First-principles data

- (101)-oriented α-cristobalite SiO2 with a single-silanol surface concentration of 4.9 × 10¹⁴ cm⁻², surface O atom (bonded to Si, and to Zr of the adsorbate; 0.1 Å below the adsorbate-free surface's top heavy atom) beside reacted Zr(NEtMe)4 (turned into C12H34N4Zr (with H2 from the slab, on O)), surface coverage 0.61 nm⁻²: HSE06 ΔSCF on r2SCAN+rVV10 geometries (remark: its lab check passed, but had no case like this; other products may be lower) O 1s binding energy (referenced to the vacuum level of the adsorbate-free surface, calibrated to one measured line) 536.62 eV, EB(O 1s) − EB(substrate O 1s) -1.33 eV
- hydroxylated α-Al2O3(0001) surface with 15.3 bridging OH groups per nm², surface O atom (bonded to H and Al, and to Al of the adsorbate; accepting an H bond from O, donating an H bond to O; 0.4 Å above the adsorbate-free surface's top heavy atom) beside intact adsorbed AlMe, surface coverage 0.73 nm⁻²: PBEsol ΔSCF on r2SCAN+rVV10 geometries (remark: its lab check passed, but had no case like this; at best metastable, as a reacted form is lower; a bond of the surface opens) O 1s binding energy (referenced to the vacuum level of the adsorbate-free surface, calibrated to one measured line) 535.37 eV, EB(O 1s) − EB(substrate O 1s) 1.03 eV
- amorphous HfO2 with 6.7 OH per nm², surface O atom (bonded to 3 Hf; 3.9 Å below the adsorbate-free surface's top heavy atom) beside intact adsorbed Zr(NMe2)4, coverage 0.84 per nm²: HSE06 ΔSCF on r2SCAN+rVV10 geometries (remark: its lab check passed, but had no case like this; one small patch, and a learned potential made the glass; at best metastable, as a reacted form is lower; a bond of the surface opens) O 1s binding energy (referenced to the vacuum level of the adsorbate-free surface, calibrated to one measured line) 534.27 eV, EB(O 1s) − EB(substrate O 1s) -0.08 eV
- clean (-111) face of ZrO2 in the monoclinic phase, O atom (bonded to C, and to Zr of the surface; accepting an H bond from O) of intact adsorbed acetylacetone (enol), surface coverage 0.75 nm⁻²: r2SCAN ΔSCF on r2SCAN+rVV10 geometries (remark: its lab check passed, but had no case like this; at best metastable, as a reacted form is lower) O 1s binding energy (referenced to the vacuum level of the adsorbate-free surface, calibrated to one measured line) 535.95 eV, EB(O 1s) − EB(substrate O 1s) 0.80 eV, initial-state part of BE(O 1s) − BE(substrate O 1s) -0.04 eV, final-state contribution to the O 1s core-level shift relative to the substrate peak 0.84 eV
- a-InGaZnO4 with OH coverage of 6.9 nm⁻², surface O atom (bonded to H and In, and to Al of the adsorbate; 0.4 Å above the adsorbate-free surface's top heavy atom) beside the adsorbed product of the step O-H* + AlMe3 → O-AlMe2* + CH4, surface coverage 0.86 nm⁻²: r2SCAN ΔSCF on r2SCAN+rVV10 geometries (remark: its lab check passed, but had no case like this; one small patch, and a learned potential made the glass; the surface is metastable, as it has a lower form; the product may have lower forms) O 1s binding energy (referenced to the vacuum level of the adsorbate-free surface, calibrated to one measured line) 536.85 eV, EB(O 1s) − EB(substrate O 1s) 2.30 eV, initial-state part of BE(O 1s) − BE(substrate O 1s) 0.58 eV, final-state contribution to the O 1s core-level shift relative to the substrate peak 1.72 eV